Calculated properties

| Crystal | Symmetry | Case | Functional | Remark | Result |
|---|---|---|---|---|---|
| VSi2 | P6222 | Br migration by the interstitial mechanism, at rest Br takes a site of Si and pushes that atom out, in the fastest direction, within the (001) plane | PBEsol + harmonic transition-state theory on rescaled r2SCAN geometries and vibrations | not checked against measurements; the lowest interstitial has a host atom off its site, which may take a high barrier to reach; in the undisturbed crystal it would dissolve less, bind to vacancies much more strongly and perhaps move faster; the small cell strains the saddle, raising its energy; most of the impurity would be trapped at vacancies, so a measured diffusivity would be lower | common logarithm of the diffusion constant in m² s⁻¹ at 100 °C -28.4; common logarithm of the diffusion constant in m² s⁻¹ at 400 °C -19.3; common logarithm of the diffusion constant in m² s⁻¹ at 800 °C -15.0; activation energy for diffusion from the Arrhenius slope at 400 °C 1.52 eV; log₁₀[D₀/(m² s⁻¹)] at 400 °C -7.8 |
| Mo(CH2CHCH2)Cp(CO)2 adsorbed on Mo(321) precovered with 1.8 (Cp) per nm² | - | 1.67 nm² surface supercell | rev-vdW-DF2 | this method missed its lab check on clean surfaces; an adsorbate's ring lies on the surface, and has nearly left its metal; it may split as it lands | adsorption energy (negative values indicate binding) -5.15 eV |
| amorphous Hf$_{2}$Si$_{2}$O$_{5}$N$_{2}$ network | - | reaction Hf-N + H2 → Hf-H + H-N of one molecule with one Hf-N bond, at one 2.01 Å bond picked for a low transition state, with the attacked Hf bonded to 3 O and 2 N, and the leaving N to 4 Hf at angles of 96°, 103° and 151° to the bond, before the molecule comes | r2SCAN+rVV10 | a learned potential made the glass | Bader charge on Hf at the site of attack 2.42 e; Bader charge of the leaving nitrogen -1.72 e |
| M-phase (P21/c) ZrO$_{2}$ ($\bar{1}$11) film with 6 layers of metal ions and vacuum on both sides | - | bare, 1 Hf replacing Zr per 44 Å² cell, dopants in the outermost cation layer of the film | PBEsol on r2SCAN+rVV10 geometries | the same calculation in r2SCAN+rVV10 missed its lab check | segregation energy from the film's middle (negative if favorable) 0.060 eV per Hf |
| bare wurtzite ZnO(10-10) | - | F atom (bonded to 2 Zn of the surface) of reacted HF (split into F (on Zn) and H (on O)), coverage 0.75 per nm² | PBEsol ΔSCF on r2SCAN+rVV10 geometries | its lab check passed, but had no case like this; other products may be lower | F 1s binding energy (referenced to the vacuum level of the adsorbate-free surface, calibrated to one measured line) 688.90 eV |
| hexagonal La$_{2}$O$_{3}$ | #164 | Si-vacancy pair (Si$_{\mathrm{La}}$–V$_{\mathrm{O}}$), charge +1, at a 4-fold site of O, C1 but nearly Cs symmetry, local vibrational mode: the 2nd highest of 3 | PBEsol at r2SCAN's lattice | its lab check passed, but had no case like this | ν$_{harm}$ 660 cm-1 |
| zinc-blende CdTe | #216 | Pb at the Cd position | r2SCAN+rVV10 with HSE06 band edges | - | E$_{ZPL}$ (electron capture, initial charge +1) 1.04 eV; reorganisation energy λ for electron capture by a centre of charge +1 0.20 eV; average phonon energy ⟨ħω⟩ for electron trapping at a defect of charge +1 14 meV; lower-bound Huang-Rhys factor for capture of an electron by the defect with charge +1 14.5; classical electron capture barrier ΔE$_{b}$ (initial charge +1) 0.85 eV; photoluminescence linewidth at 300 K for recombination of a conduction-band electron with the defect in charge state +1 0.25 eV |
| m-WO$_{3}$(001)-supported Co_4 cluster (bare support) | - | minimum-energy configuration found, non-reacted with the surface | r2SCAN+rVV10 | this method missed its lab check; the reference is hcp Co, though this method puts fcc lower | formation energy per atom relative to the bulk metal 1.26 eV |
| 3C-SiC | F-43m | Al on Si's site next to B on Si's site, 3C polytype, charge -1, spin 1/2, about Cs symmetry, nucleus: B with 4 C at 1.69 to 1.86 Å, part of the defect, 1.69 Å from the atom with the most spin | PBEsol on HSE06 geometries | - | isotropic ¹¹B hyperfine coupling constant -9.68 MHz; ¹¹B anisotropic hyperfine constant b (A∥ = a + 2b) 2.07 MHz; ¹¹B quadrupolar coupling constant C$_{Q}$ 1.01 MHz; spin-up minus spin-down electron count in the atom's Voronoi cell 0.017 electrons |
| amorphous oxide of In and Zn in the atomic ratio 5:1 | - | O atom (bonded to 4 In; 3.02 Å from the defect) at an O vacancy holding one H (charge +1; as H on metal; the missing O was bonded to 4 In; nearest metals In at 2.1 Å, In at 2.2 Å, In at 2.2 Å, In at 2.4 Å and In at 3.8 Å) | r2SCAN | not checked against measurements; a learned potential made the glass; includes a lasting rearrangement of the glass; without the cell's charged background, about 0.2 eV higher per unit of positive charge; with the core hole its sign may differ | O 1s binding energy shift in the initial-state approximation, relative to the O mean in the pristine film 0.01 eV; ΔE$_{B}$(O 1s, initial state) with respect to the same site in the defect-free cell -0.01 eV |
| Si dangling bond with two Si and one O back bonds near the Si(001)/HfO$_{2}$ interface | - | 0.6 Å into the Si from interface 2, the lower (001) face of Si against HfO2, total charge 0, reaction: Si-H → bare Si + H on a nearby anion | RPBE | one path at one site in one model; an end point may not be fully relaxed; the same calculation in HSE06 missed its lab check | activation energy of the forward reaction 1.43 eV; energy of the transition state relative to the final state 0.14 eV; reaction energy 1.28 eV |
| diamond(100)-(2×1), with one H on each dimer atom | - | etch step (*C)2(*CH)CH + NF2(g) → (*C)2(*CH)C• + NHF2(g) (NF2• taking H), 1.01 nm² cell | HSE06-D3(BJ)//r2SCAN+rVV10 with a CCSD(T) cluster correction | this method missed its lab check on barriers; semilocal DFT tends to lower or remove radicals' barriers; the product is barely a minimum | backward activation energy E$_{a}$,b (adsorbed products as reference) 0.07 eV |
| reaction Ti(N(CH3)2)2Cl2* → Ti(CH3NCH2)(N(CH3)2)Cl2* + H* on Si-terminated C54-TiSi2(111) precovered with 3.7 N(CH3)2 per nm² | - | 1.36 nm² surface supercell | r2SCAN+rVV10//rev-vdW-DF2 | the same calculation in rev-vdW-DF2 missed its lab check on clean surfaces' barriers | reaction barrier measured from the adsorbed reactant 1.62 eV; transition-state level on the energy profile, with the gas-phase reactant as zero 1.10 eV |
| vapor-phase conversion of GeH$_{3}$Cl and AlH$_{3}$ into GeH$_{4}$ and AlH$_{2}$Cl by exchange of ligands | - | - | PBE0-D3(BJ)//ωB97X-D3(BJ) | not checked against measurements | ΔH‡ (298 K, singlet path, vs. separated reactants) -15.6 kJ/mol |
| surface reaction CH$_{3}$CCHC(CH$_{3}$)O_ads → CH$_{3}$C(O)CHCCH$_{2}$_ads + H_ads on RuAl(110), Al/Ru termination | - | - | harmonic transition-state theory on optB88-vdW//rev-vdW-DF2 | the same calculation in rev-vdW-DF2 missed its lab check on barriers | log10(k$_{1}$/s⁻¹), forward step, T = 200 °C 10.0; log10(k$_{1}$/s⁻¹), forward step, T = 300 °C 10.5; log10(k$_{1}$/s⁻¹), forward step, T = 400 °C 10.9; 300 °C reverse rate constant per site at unit coverages, log10(k/s⁻¹) 7.5 |
| a single Rh adatom on Pd(111) | - | - | transition-state theory on RPBE with PBEsol's prefactor | the same calculation in r2SCAN+rVV10 missed its lab check on barriers; the slab's magnetism may be an artefact; only a scale, as the barrier is under 3 kT | single-path hopping rate in the most favourable direction at 100 °C 1.3e+11 s⁻¹; single-path hopping rate in the most favourable direction at 250 °C 2.9e+11 s⁻¹; single-path hopping rate in the most favourable direction at 400 °C 4.7e+11 s⁻¹ |
| prereaction complex for gas-phase formation of Ta(CH$_{3}$O)(OH)$_{4}$ and CH$_{3}$OH from Ta(CH$_{3}$O)$_{2}$(OH)$_{3}$ and H$_{2}$O by protonolysis | - | spin multiplicity 1 | ωB97X-D3(BJ) | - | Ta–O distance (bond broken in the reaction) 1.90 angstrom; MBO(Ta–O) for the bond broken during the reaction 1.12; H–O distance (bond broken in the reaction) 0.97 angstrom; MBO(H–O) for the bond broken during the reaction 0.95; r_Ta–O (bond formed during the reaction) 2.41 angstrom; Mayer bond order of the Ta–O bond formed in the reaction 0.32 |
| sulfur adatom on rhodium (100) | - | - | PBEsol | the same calculation in r2SCAN+rVV10 missed its lab check on barriers | adatom migration barrier for hopping in the most favorable direction 1.234 eV |
| Fe_6 cluster on the hydroxylated ($\bar{1}$11) surface of monoclinic HfO$_{2}$ with 2.3 nm⁻² terminal OH and 2.3 nm⁻² bridging OH | - | minimum-energy configuration found, non-reacted with the surface | HSE06+D3(BJ)//r2SCAN+rVV10 | the same calculation in r2SCAN+rVV10 missed its lab check; rests on an intact structure that is metastable against reacting with the surface; the program warned about an electronic state | average adatom–adatom binding energy per atom of the cluster, isolated-adatom reference (positive = attractive) 0.62 eV; average energy per atom needed to remove all atoms of the cluster from the surface to vacuum as free atoms 2.24 eV; fragmentation energy into adsorbed clusters of 4 and 2 atoms 1.59 eV |
| CuCl$_{2}$ (001) surface | - | reaction Cu* + 2 Cl* + 2 CH3COOH(g) → Cu vacancy + Cu(CH3COO)2(g) + 2 HCl(g) at a top Cu atom (originally bonded to 4 Cl), surface unit cell of 1.67 nm² | r2SCAN+rVV10 | this method missed its lab check on which materials etch; a lower magnetic state may exist | energy of the overall reaction per atom removed 3.59 eV |
| RuTi | #221 | Be in solid solution, element-rich limits at μ$_{i}$ = μ$_{i}$(pure element) or where a vacancy formation energy reaches zero, other compounds neglected | optB86b-vdW on r2SCAN geometries | the same calculation in r2SCAN missed its lab check; may not be converged with the cell's size; this route is in doubt | activation energy for Ti-vacancy-mediated diffusion at equilibrium under Ru-rich conditions, referenced to the most stable site 4.97 eV; equilibrium activation energy Q for diffusion via Ti vacancies in the Ti-rich limit, measured from its lowest-energy site 7.39 eV |
| Ge-I | - | substitutional Ir atom, 1E20 defects/cc, defect charge -1, free-carrier scattering off | HSE06 (partly with r2SCAN force constants) + T-matrix and Boltzmann transport | the same calculation in r2SCAN missed its lab check on dopants that give free carriers; rough, as its electronic state depends on the k-points; rough, as an atom is too loosely held to be harmonic; the force constants are rough | mode-averaged phonon-defect scattering rate at ν = 0.5 THz 36 ns⁻¹; mode-averaged phonon-defect scattering rate at ν = 1 THz 42 ns⁻¹; mode-averaged phonon-defect scattering rate at ν = 1.5 THz 31 ns⁻¹; mode-averaged phonon-defect scattering rate at ν = 2 THz 90 ns⁻¹; mode-averaged phonon-defect scattering rate at ν = 3 THz 71 ns⁻¹; mode-averaged phonon-defect scattering rate at ν = 4 THz 27 ns⁻¹ |
| amorphous HfAl$_{2}$O$_{5}$ network | - | reaction Al-O + H2 → Al-H + H-O of one molecule with one Al-O bond, for cleavage of one 1.8 Å bond selected for a low transition-state energy, where the attacked Al has 4 O neighbors and the departing O has 3 Al neighbors, with angles of 120° and 131° to the bond at that O | r2SCAN on r2SCAN+rVV10 geometries | barely checked against measurements; a learned potential made the glass; other bonds change too; probably about 0.2 eV too low, to judge by coupled cluster on molecules; the search is unsure in glasses with a metal | E$_{act}$ with respect to the molecule's most favorable state next to the bond 0.19 eV |
| ReF$_{6}$ + SiH$_{2}$I$_{2}$ → ReF$_{5}$I + SiH$_{2}$FI ligand-exchange transition state in the gas phase | - | on the S = 1/2 spin surface | ωB97X-D3(BJ) | - | magnitude of the imaginary vibrational frequency 130 cm-1; Hirshfeld charge of the first reactant fragment -0.18 e; total spin population on the atoms of the first reactant 1.03 |
| NbSi$_{2}$ | #180 | Os in solid solution, element-rich limits at μ$_{i}$ = μ$_{i}$(pure element) or where a vacancy formation energy reaches zero, other compounds neglected | RPBE on r2SCAN geometries | the same calculation in r2SCAN missed its lab check; this route is in doubt | equilibrium activation energy Q for diffusion via Nb vacancies in the Nb-rich limit, measured from its lowest-energy site 8.13 eV; activation energy for Nb-vacancy-mediated diffusion at equilibrium under Si-rich conditions, referenced to the most stable site 6.55 eV |
| Al(C$_{2}$H$_{5}$)I* → Al(C$_{2}$H$_{5}$)* + I* step on Al-terminated D0₂₃-ZrAl$_{3}$(110) | - | - | RPBE//rev-vdW-DF2 | no saddle was found on the path; the top lies below the separated reactants or products | proposed-path barrier height above the adsorbed initial state -0.01 eV |
| reactant-side complex (gas-phase ligand exchange, SnH$_{3}$(CH$_{3}$) + AlH$_{3}$ → SnH$_{4}$ + AlH$_{2}$(CH$_{3}$)) | - | spin multiplicity 1 | ωB97X-D3(BJ) | - | r_Al–C (bond formed during the reaction) 3.63 angstrom; Mayer bond order of the Al–C bond formed in the reaction 0.00 |
| gas-phase dissociation Rh(NH2)(chd) → Rh(chd) + NH2 | - | chd: 1,3-cyclohexadiene | CCSD(T)//ωB97X-D3(BJ) | not checked against measurements; some of this molecule's thresholds have a large triples correction | D_0 3.75 eV |
| Si3Ge (P-4m2) with Al on 0.521% of the Si sites (1.9×10²⁰ cm⁻³) | - | ordered alloy, periodic array of neutral dopants, site beside 2 Si and 2 Ge, at the undoped r2SCAN lattice, site symmetry mm2, no spin-orbit coupling | TASK on r2SCAN geometries | not checked against measurements; another form is close in energy, and other methods may prefer it | free-hole count per dopant 1 |
| Si$_{0.5}$Ge$_{0.5}$(100)(2×1) surface with one chlorine atom bonded to each end of every dimer | - | C atom (in C2H5; bonded to 3 H and C) of reacted AlEt3 (split into C4H10AlCl (with Cl from the slab, with no bond to the surface) and C2H5 (on Si)), coverage 0.82 × 10¹⁴ cm⁻² | r2SCAN on r2SCAN+rVV10 geometries | one random arrangement of the alloy; other products may be lower | Bader charge on C in the ground state 0.01 e; Bader atomic charge q(C) in the core-hole final state, hole charge counted -1.09 e; Bader electrons gained by the adsorbate upon core-hole creation (overestimates the charge transfer) 0.18 |
| [Cu(C$_{5}$H$_{8}$NO$_{2}$)(H$_{2}$O)$_{3}$]+ in aqueous media | - | square pyramidal, doublet, ligand bound by 1 amine N and 1 carboxyl O; ligand, in any protonation state: L-prolinate | B3LYP-D4/C-PCM with 12 explicit outer waters | - | mean copper–carboxyl oxygen bond length 1.987 angstrom; mean coordination bond length ⟨Cu–N(amine)⟩ 2.018 angstrom; mean Cu–O(water) bond distance 2.154 angstrom; no. of H-bonds donated to outer H₂O 7; number of solute–outer water hydrogen bonds with the solute as acceptor 3 |
| clean TiN(100) surface | - | surface Ti atom (bonded to 5 N, and to Cl of the adsorbate; 0.1 Å below the adsorbate-free surface's top heavy atom; one of 2 alike) beside intact adsorbed SiMe2Cl2, coverage 0.86 × 10¹⁴ cm⁻² | r2SCAN ΔSCF on r2SCAN+rVV10 geometries | its lab check passed, but had no case like this; partly dissociated, with a bond stretched by over 18%; at best metastable, as a reacted form is lower | E$_{B}$(Ti 2p3/2) − E$_{B}$(substrate Ti 2p3/2) 0.08 eV; initial-state Ti 2p3/2 chemical shift referenced to the substrate signal 0.18 eV; Ti 2p3/2 final-state shift vs. the substrate line -0.10 eV |